First-principles data

gaseous TaCl, name: tantalum monochloride by ωB97M-V//ωB97X-D3(BJ) (remark: not checked against measurements; a ground state's spin is unsure) -> EA_vert 1.00 eV, AEA 1.12 eV
Mg_Cu in the outermost atomic layer of Cu(111) by RPBE on rescaled rev-vdW-DF2 geometries (remark: the same calculation in rev-vdW-DF2 missed its lab check on pure metals) -> ΔE$_{sub}$ (Mg from Mg(s), Cu to Cu(s)) -0.45 eV, E$_{segr}$ from a like site at 4.1 Å depth to this site (negative if exothermic) -0.36 eV
BaTiO$_3$ (perovskite, 8 f.u. cell, 3 Sn in place of Ti), single SQS realization, lattice and atoms fully relaxed at zero pressure, Cm, axes a$_{pc}$ ≤ b$_{pc}$ ≤ c$_{pc}$ by DFT (PBEsol) (remark: not checked against measurements) -> lattice parameter a 4.022 Å, cell parameter along the b axis 4.054 Å, lattice constant c 4.054 Å, V per formula unit 66.10 Å³, ⟨B–X–B⟩ angle (B = octahedral cation, X = bridging anion) 174.9 deg, max. cell-angle deviation from 90° 0.2 deg
amorphous Si3N4 with 4.3 NH2 and 4.3 NH per nm², reaction N-H* + SiMe3(NMe2) → N-SiMe3* + HNMe2 (SiMe3(NMe2) = (dimethylamino)trimethylsilane), 1.16 nm² cell by HSE06-D3(BJ)//r2SCAN+rVV10 (remark: r2SCAN+rVV10 missed its lab check on barriers; its edge-sharing tetrahedra may be unusually reactive; one patch of a glass that a learned potential made; the slab has a lower form) -> transition-state energy relative to the adsorbed state 1.37 eV, apparent activation energy relative to the separated reactants 0.61 eV